Within r²SCAN+rVV10, CaAs₂O₆ (Fddd, no. 70) (ISPIN = 1) is found to have a volume of 11.3 Å³/atom.

Within r2SCAN, NaCuFe₂S₄ (P2₁/m, no. 11) is found to have a volume of 20.8 Å³/atom.

Within r²SCAN+rVV10, CsCu₃S₂ (C2/m, no. 12) is found to have a volume of 19.2 Å³/atom.

Within r2SCAN, gamma2-Mn5Al8 (R3m) is found to have a volume of 14.3 Å³/atom.

Within r2SCAN, Sc₅As₃P (P4/nmm, no. 129) (remark: the magnetic order is undecided) is found to have a net magnetic moment of 0.05 μB/atom.

C14 Ti₂Ni₃Si was studied in PBE, where its net magnetic moment equals 0.00 μB/atom.

Ca₂Mg₄Ta₃N₉ (P1, no. 1) was studied in r2SCAN, where its calculated least direct gap equals 2.30 eV.

K₃YCl₆ (Fm3̄m, no. 225) was studied in r²SCAN0, where its volume equals 34.0 Å³/atom.

NiFeO(PO4) (C2/c) was studied in PBE+U, where its lead of the best altermagnetic order over the best other equals 13.1 meV per magnetic atom, its mean altermagnetic splitting equals 0.096 eV and its largest altermagnetic splitting equals 0.42 eV.

EuIr₂As₂ (I4/mmm, no. 139) was studied in r2SCAN, where its formation energy equals -0.72 eV/atom.

magnesium heptaboride (Imma, no. 74) was studied in r²SCAN+rVV10, where its density equals 2.64 g/cm³, its energy above competing phases equals -32 meV/atom and its cohesive energy equals 5.90 eV/atom. As measured, it has a density of 2.59 g/cm³ (MgAlB14 type, powder).

Within r²SCAN+rVV10, LaRhSb (Pnma) is found to have a density of 8.68 g/cm³, an energy above competing phases of -21 meV/atom, a cohesive energy of 5.39 eV/atom and a states at Fermi level of 0.74 per eV per atom.

Fe6O5Cl8 (C2/m) was studied in r²SCAN+U, where its largest atomic moment equals 3.89 μB, its magnetisation equals 0.00 T and its lead of parallel spins over the best other order equals -139.7 meV per magnetic atom.

Within r2SCAN, NaTe (P4₂/mcm, no. 132) is found to have a density of 3.69 g/cm³, a cohesive energy of 2.40 eV/atom and a states at Fermi level of 0.31 per eV per atom.

LaPaSe4 (P2/m) was studied in r²SCAN+rVV10, where its formation energy equals -1.78 eV/atom.

V₂OF₃ (Cmcm, no. 63) was studied in r2SCAN, where its volume equals 11.5 Å³/atom.

CrV₂O₆ (Pc, no. 7) was studied in r²SCAN+U, where its calculated band gap equals 0.65 eV.

Li2Eu2BiSb (P21/m) was studied in r2SCAN, where its net magnetic moment equals 2.33 μB/atom.

Within r2SCAN, PbMgCdO₄ (Cmc2₁, no. 36) is found to have a bulk modulus of 139 GPa.

CsLi3Te2 (C2/m) was studied in HSE06, where its calculated least direct gap equals 3.35 eV.

Li₄CrN₃ (C2/m, no. 12) was studied in r2SCAN, where its net magnetic moment equals 0.00 μB/atom.

Within r2SCAN, CsNaH₂ (I4̄2d, no. 122) is found to have a formation energy of -0.23 eV/atom.

Within diffusion Monte Carlo on cohesion (with LDA's fixed nodes), alpha-Al2O3 (R-3c) is found to have a cohesive energy by diffusion Monte Carlo of 6.46 eV per atom. Experiment gives it a cohesive energy of 731 kcal/mol (corundum).

Y₆NiGa₂ (Immm, no. 71) was studied in r2SCAN, where its formation energy equals -0.43 eV/atom.